Simulation summary

crystal  symmetry  theory  volume [A^3/atom]
K2Li2TiSe4  C222, No. 21  DFT (LDA)  24
Hf2Zr2Al3  P6/mmm, No. 191  HISS  19